First-principles data

zirconium titanium niobium nitride (ZrTi2NbN4) (P2/m)
functional: DFT-r2SCAN
mean Bader atomic volume of zirconium: 10.8 Å3
mean Bader atomic volume of titanium: 7.8 Å3
mean Bader atomic volume of niobium: 11.5 Å3
mean Bader atomic volume of nitrogen: 11.4 Å3

LiSrEuPoO6 (Pc)
functional: DFT-r2SCAN
dNN(Po–O): 2.03 Å
dNN(Li–O): 2.09 Å
dNN(Eu–O): 2.30 Å
dNN(Sr–O): 2.48 Å

Ba3In(BO3)3 (R-3)
functional: DFT-r2SCAN
hole eff. mass (ab plane): 9.9 m0
c-axis hole mass mh,c: 25 m0

TlTiVCl6 (C2/c)
functional: r2SCAN+U+rVV10
electric field gradient Vzz at Tl: -6.42 ×10²¹ V/m²
EFG asymmetry parameter η at the Tl site: 0.24
electric field gradient Vzz at Ti: 8.89 ×10²¹ V/m²
EFG asymmetry parameter η at the Ti site: 0.15
magnitude of the Ti quadrupole coupling constant: 53.1 MHz
highest-frequency Ti NQR line: 11.4 MHz

lithium iron hydride (Li3FeH7) (Cm)
functional: DFT-r2SCAN
calculated smallest direct band-gap energy Eg,dir: 2.60 eV

rubidium potassium bromide (RbKBr2) (R-3m)
functional: r2SCAN+rVV10 shifted to the HSE06 gap
threshold energy for direct absorption of 1 per micrometer: 5.60 eV
calculated blueshift of the absorption onset from the bandgap: 0.01 eV
threshold energy for direct absorption of 10 per micrometer: 6.36 eV
α_direct at λ = 589 nm: 0.00 per μm
maximum theoretical PV efficiency for a 0.5-micrometer-thick absorber (direct absorption only): 0.0 %

SiTe (Cmc21)
functional: r2SCAN+rVV10
electric field gradient Vzz at Si: -3.07 ×10²¹ V/m²
EFG asymmetry parameter η at the Si site: 0.62
electric field gradient Vzz at Te: -58.3 ×10²¹ V/m²
EFG asymmetry parameter η at the Te site: 0.39

indium molybdenum oxide (InMoO4) (P2_1/c)
functional: r2SCAN+U
electron effective mass me* along the b direction: 1.6 m0
me* (13° from a*): 2.0 m0
conduction-band effective mass at 13° from the c axis: 2.8 m0

bismuth aluminum oxide (BiAlO3) (P2_1/c)
functional: DFT-r2SCAN
bulk-to-shear modulus ratio: 1.76
speed of sound (longitudinal): 3.66 km s⁻¹
vt: 2.08 km s⁻¹
mean sound velocity vm: 2.32 km s⁻¹
Debye temperature: 287 K
κL,min: 0.75 W/(m K)

molybdenum nitride (Mo2N) (Pbcn)
functional: DFT-r2SCAN
electric field gradient Vzz at Mo: -1.05 ×10²¹ V/m²
EFG asymmetry parameter η at the Mo site: 0.23
magnitude of the Mo quadrupole coupling constant: 0.557 MHz
highest-frequency Mo NQR line: 0.165 MHz
electric field gradient Vzz at N: 0.70 ×10²¹ V/m²
EFG asymmetry parameter η at the N site: 0.92

potassium gallium uranium bromide (KGaUBr6) (P-31c)
functional: DFT-HSE06
calculated smallest direct band-gap energy Eg,dir: 2.64 eV

YZn17Al intermetallic (R3m)
functional: DFT-r2SCAN
Drude plasma frequency: 4.60 eV
RMS Fermi velocity: 7.73 ×10⁵ m/s
ρ0λ product: 19.4 ×10⁻¹⁶ Ω m²
smallest intraband plasma frequency: 4.55 eV
highest plasma frequency ωp in any direction: 4.70 eV
ρλ product along the best axis: 19.4 ×10⁻¹⁶ Ω m²

ScCo2Al (P4/mmm)
functional: DFT-r2SCAN
V/N: 13 Å³/atom

yttrium palladium silicide (Y6Pd2Si) (P-62m)
functional: DFT-r2SCAN
Drude plasma frequency: 1.32 eV
RMS Fermi velocity: 1.91 ×10⁵ m/s
ρ0λ product: 58.5 ×10⁻¹⁶ Ω m²
smallest intraband plasma frequency: 1.28 eV
highest plasma frequency ωp in any direction: 1.41 eV
ρλ product along the best axis: 46.3 ×10⁻¹⁶ Ω m²

strontium cobalt hafnium oxide (Sr2CoHfO6) (Fm-3m)
functional: r2SCAN+U
distance to the convex hull: 41 meV/atom
mass density: 7.01 g cm⁻³
E_form (SOC): -2.803 eV per atom

silver cadmium gallium fluoride (AgCdGaF6) (P-31c)
functional: DFT-r2SCAN
hole eff. mass (ab plane): 6.7 m0
c-axis hole mass mh,c: 5.6 m0